First-principles data

r2SCAN+rVV10 on r2SCAN geometries predicts that one impact of a neutral 5 eV H atom on clean (110)-oriented molybdenum surface (incident along the normal, on a line that passes 0.87 Å from Mo at the top and 0.84 Å from Mo 2.1 Å below the top, slab at 0 K, at the moment of the greatest force on the projectile) (remark: not checked against measurements; one trajectory, not a mean; leaves out the loss to the electrons, which may be larger) has a potential energy change ΔE_pot from the resting slab and far-off projectile of 1.10 eV.
r2SCAN with HSE06 band edges predicts that a W-on-Cu substitution in Cu₂O (No. 224) (μ_i = μ_i(pure element) for every species) (remark: not checked against measurements) has a defect formation energy E^f for a mid-gap Fermi level of 1.91 eV and a most stable charge state with the Fermi level at midgap of 1 e.
DFT-HSE06 predicts that titanium ad-atom on a free-standing SnO sheet one layer thick (remark: the same atoms are lower as another defect; such sites, shapes and spins missed their lab check) has a Bader charge on Ti (q = -2) of 0.24 e.
scalar-relativistic PBE0 gives a single gas-phase pair of neutral Li and Sb atoms (lowest-lying state found, classical elastic scattering, repulsive part of the interaction, vs. relative kinetic energy) (remark: not checked against measurements) a σ_m at 100 eV of 2.23 Å², a σ_m at 300 eV of 1.18 Å², a σ_m at 1000 eV of 0.490 Å² and a σ_m at 3000 eV of 0.196 Å².
LAK on r2SCAN geometries predicts that a Ga atom (neighbours O at 1.81, 1.84, 1.87 and 1.91 Å; nearest metal Ga at 2.77 Å; 3.61 Å from the defect) at an O vacancy (charge +1; the missing O was bonded to 3 Ga; nearest metals Ga at 1.9 Å, Ga at 1.9 Å, Ga at 2.1 Å, Ga at 3.5 Å and Ga at 3.6 Å) in amorphous 1:3:2 indium-gallium-zinc oxide (remark: not checked against measurements; a learned potential made the glass; the isotropic part lacks core polarization; this form is never the stable one in HSE06) has an isotropic hyperfine parameter for ⁶⁹Ga of 103 MHz, a gallium-69 principal hyperfine value of least magnitude of 98.0 MHz, a ⁶⁹Ga hyperfine principal value (intermediate in magnitude) of 99.0 MHz and a largest-magnitude principal component of the gallium-69 hyperfine interaction of 113 MHz.
scalar-relativistic r2SCAN gives a single gas-phase pair of neutral N and Ar atoms (Φ = V/V_C, with V_C the bare-nucleus Coulomb repulsion, lowest electronic state found) (remark: not checked against measurements) a screening function Φ(R = 2.4 Å) of 0.000496, a screening function Φ(R = 2.6 Å) of 0.000246, a screening function Φ(R = 2.8 Å) of 0.000112 and a screening function Φ(R = 3 Å) of 4.31e-05.
LAK on r2SCAN geometries gives an O atom (bonded to 1 In and 2 Zn; 3.24 Å from the defect) at an O vacancy holding one H (charge +1; as H on metal; the missing O was bonded to 1 Ga and 2 Zn; nearest metals Ga at 1.8 Å, Zn at 1.9 Å, Zn at 2.3 Å, Zn at 2.6 Å and Ga at 3.3 Å) in amorphous 1:3:6 indium-gallium-zinc oxide (remark: such values missed their lab check; a learned potential made the glass) a C_Q(¹⁷O) of 3.86 MHz.
rev-vdW-DF2//r2SCAN+rVV10 gives the removal of one surface atom as SiF(g) on initially bare Si0.5Ge0.5(100), with buckled dimers (p(2×2)), after adsorbing 0.8 HF per nm² (1.23 nm² cell) (remark: not checked against measurements; an upper bound; one random arrangement of the alloy) a minimum removal energy over the sites sampled, any ligands coming from the surface of 4.93 eV.
DD-PBE0 gives N on O's site in amorphous Ga-Zn oxide (Ga:Zn = 1:1) (at an O site originally bonded to Ga at 1.83 Å, Ga at 1.84 Å, Zn at 1.98 Å) (remark: a learned potential made the glass; not checked against measurements, and a related check on crystals missed; a single hole may be bound too weakly; one site in one model) an effective U of the defect of 1.36 eV.
r2SCAN ΔSCF on HSE06 geometries predicts that an O atom (bonded to 2 Si at 1.60 to 1.64 Å with an angle of 152°; 3.3 Å from the defect's centre; 1.0 Å into the amorphous SiO2 from the Si/SiO2 interface at the channel's upper face) at a Si dangling bond (backed by three Si) (charge 0; spin moment 1 μB; 0.7 Å into the Si from the Si/SiO2 interface at the channel's upper face) in a stack of HfO₂/SiO₂/Si(001) stack with Al doping in the dielectric (remark: atoms' shifts narrowly missed their lab check; one small model of the interface; the mean of any spin-split line) has a ΔBE (O 1s, same atom, with defect minus without) of -0.04 eV.
HISS predicts that a C DB with three Si nearest neighbours near the interface of SiO₂/4H-SiC, polar faces (0.8 Å into the 4H-SiC from interface 2, the C face, (000-1), of 4H-SiC against SiO2, total charge 0, reaction: C-H + HCl → C-Cl + H2) (remark: one path at one site in one model; not checked against measurements) has an initial-state energy relative to the isolated neutral passivated site and gas-phase HCl of 0.27 eV, an E_TS − [E(neutral passivated site) + E(HCl, gas)] of 7.04 eV, a final-state energy relative to the isolated neutral passivated site and gas-phase HCl of 2.83 eV and an E(separated products) − E(separated reactants) of 2.75 eV.
harmonic transition-state theory on optB88-vdW//rev-vdW-DF2 gives the dissociation of adsorbed H₂O into adsorbed OH and H on the N/Ti-terminated TiN(100) surface (remark: the same calculation in rev-vdW-DF2 missed its lab check on barriers) a base-10 logarithm of the forward reaction rate constant in s⁻¹ at 200 °C of 8.7, a base-10 logarithm of the forward reaction rate constant in s⁻¹ at 300 °C of 9.3, a base-10 logarithm of the forward reaction rate constant in s⁻¹ at 400 °C of 9.7, a log10 of the backward rate constant in site⁻¹ s⁻¹ at 300 °C and unit coverages of 6.1 and a log₁₀ of the surface reaction probability per collision from the gas phase at 300 °C of -0.9.
DLPNO-CCSD(T)/CBS//B3LYP-D4 plus ωB97M-V/SMD solvation with no outer waters and a literature proton hydration energy predicts that [VO(C₂HO₄)(OH)(H₂O)₂]⁺(aq) = [VO(C₂O₄)(OH)(H₂O)₂](aq) + H⁺(aq) (ligand, in any protonation state: oxalate) (remark: the same calculation in ωB97M-V/SMD missed its lab check; the method's mean absolute error on like measurements is 4.4 log units) has an acid dissociation exponent at 25 °C of -9.7.
rev-vdW-DF2 predicts that an ordered monolayer of the silanetriol C12H12O3Si (O-H* + R-Si(OH)3 → O-Si(OH)2R* + H2O, R = biphenyl-4-yl) on (101)-oriented α-cristobalite SiO₂ with 4.9 × 10¹⁴ single ≡Si-OH groups per cm² (areal density 2.45 nm⁻², 1-molecule supercell) (remark: not checked against measurements; the silanes aren't cross-linked) has a per-molecule reaction energy ΔE_r (from the uncoated surface and gaseous reactant, ΔE_r < 0 favorable) of -1.38 eV and a monolayer formation energy per unit area from the uncoated surface and the gas (negative if favourable) of -3.4 eV/nm².
r2SCAN+rVV10 predicts that a free-standing (111) slab of polar orthorhombic (Pca21) HfO₂ with 5 cation layers (polar c axis, 1 O replaced by N on the positive surface and 1 by F on the negative surface per 45 Å² cell) (remark: not checked against measurements) has an average bond length of 4-fold coordinated O at the negative polar surface of 2.17 Å and a Bader charge averaged over O atoms bound to 4 cations on the face with negative polarization charge of -1.33 e.
LC-ωPBE-D3(BJ)/SMD//B3LYP-D4 gives the Si–Si bond-breaking reaction of HF₂⁻ with SiH₃-SiH₃, a cluster model for silicon, in water (with 3 extra explicit water molecules and 1 M etchant, via an associative route) (remark: this method missed its lab check; in ωB97M-V/SMD it lies below a neighboring minimum, so is no barrier from that side) a ΔG(TS3) vs. separated reactants (Si–F formation, H transfer, 25 °C) of 110.4 kJ/mol and a ΔG(TS4) vs. separated reactants (2 H transfers, 25 °C) of 100.8 kJ/mol.